First-principles data

Mg2Cd2S3Te [P3m1], (11-20) surface, 10.5 Å film; GGA-PBEsol; calculated Eg: 1.52 eV
MgCr4S8 [R-3m, #166], iron-for-chromium substitution (FeCr) (site 2 of 2), sublattice concentration 1/8; mBEEF; near-Fermi-level density of states (DOS, window half-width ≈ 0.4 eV): 0.390 states/eV per atom; degree of spin polarisation around EF: 62.02 %; total spin moment per cell: 20.07 μ_B; largest atomic spin magnetic moment: 3.021 μ_B
CsRhSe2 [P-3m1, #164]; r²SCAN; formation enthalpy: -0.82 eV/atom
PbRu2O6 [P-31m, #162]; MACE-MPA-0 (machine-learned potential); C44: 23.78 GPa; isotropic Poisson ratio (VRH): 0.305; polycrystalline longitudinal elastic wave velocity vl: 4.068 km/s; isotropic aggregate VS: 2.156 km/s; Debye characteristic temperature from elastic data: 295.8 K
LaRh6Se8 [R-3, #148], neutral selenium-site vacancy (VSe) (3-fold site), 30-atom supercell; r²SCAN-L; near-Fermi-level density of states (DOS, window half-width ≈ 0.4 eV): 0.536 states/eV per atom
Ca3Ir2Ge4 [C2/m]; GGA-PBEsol (remark: without LO-TO splitting); ω_max(Γ): 257 cm-1
CaBe2P2 [P-3m1], (11-20) surface, 9.3 Å film; rSCAN; valence band maximum below the vacuum level: 4.26 eV
Zr2AuAg [I4/mmm, #139], indium-for-gold substitution (InAu), sublattice concentration 1/8; HSE06; near-Fermi-level density of states (DOS, window half-width ≈ 0.4 eV): 0.840 states/eV per atom
Co3Al(11-20) slab [P-6m2, #187], 7.7 Å thick film; GGA-PBEsol; surface energy: 2.29 J/m²
Nb12PtSn3 [Pmmm, #47]; r²SCAN; unit-cell parameter a: 5.235 angstrom; lattice constant b: 5.274 angstrom; c lattice constant: 10.59 angstrom
MgBe2Zn2S5 [R3m, #160]; DD-r²SCANH; calculated largest energy gap near the Fermi level: 4.654 eV; calculated HOMO-LUMO gap: 4.654 eV
BeZn3SeTe3 [Cm], (010) surface, 4.1 Å film; r²SCAN; electron affinity (EA): 2.68 eV
Na2ScAgF6 [R3, #146]; r²SCANh; calculated largest energy gap near the Fermi level: 4.747 eV; calculated HOMO-LUMO gap: 4.747 eV
In2Al2P3As [Fmm2, #42], neutral interstitial indium (In_i), 32-atom supercell; HSE06 (remark: doubtful); calculated largest energy gap near the Fermi level: 0.554 eV
Mo3Al2C [P4132], Ni substituting for Al, 1 in 8; SevenNet-l3i5 (machine-learned potential); substitution energy E_sub: -0.03 eV
Ba2ZnBi2 [C2/c], Sn substituting for Bi, 1 in 12; HSE06; calculated largest energy gap near the Fermi level: 0.403 eV; calculated HOMO-LUMO gap: 0.000 eV
Cd6SeTe5 [C2, #5], iodine-for-tellurium substitution (ITe) (site 2 of 3), sublattice concentration 1/15; HSE06; calculated largest energy gap near the Fermi level: 0.848 eV; calculated HOMO-LUMO gap: 0.000 eV
Ag2SiS3 [Cmc2_1, #36]; HSE06; calculated largest energy gap near the Fermi level: 2.429 eV; calculated HOMO-LUMO gap: 2.429 eV
Be2Zn2TeS3 [Cm, #8]; PET-MAD-S 1.6 (machine-learned potential); G_VRH: 42.34 GPa; Hill-averaged Young's modulus: 106.4 GPa; highest Γ-point phonon frequency of the simulation cell: 584.9 cm-1; energy of mixing ΔE_mix (reference states: BeZnTe2 and BeZnS2, both in space group R3m): 24.06 meV per atom; isotropic Poisson ratio (VRH): 0.257; polycrystalline longitudinal elastic wave velocity vl: 5.617 km/s
CaIrAl4Si2 [P4/mmm, #123], strontium-for-calcium substitution (SrCa), sublattice concentration 1/4; rMS-RPBEl (remark: doubtful: it includes the strain energy of another functional's geometry); substitution energy E_sub: -0.08 eV
Mg5Rh6Bi [C2/m, #12], neutral magnesium-on-rhodium antisite defect (MgRh) (8-fold site), 36-atom supercell; OFR2; near-Fermi-level density of states (DOS, window half-width ≈ 0.4 eV): 0.298 states/eV per atom
Sc5ZrRh6(010) slab [Cmmm, #65], 20.2 Å thick film; r²SCAN; surface energy: 1.67 J/m²
ScRhAs(10-10) slab [P-62m, #189], 5.7 Å thick film; GGA-PBEsol; workfunction: 3.67 eV
ZrNiCuSi2 [I-4m2], (100) surface, 3.7 Å film; GGA-PBEsol; workfunction: 4.07 eV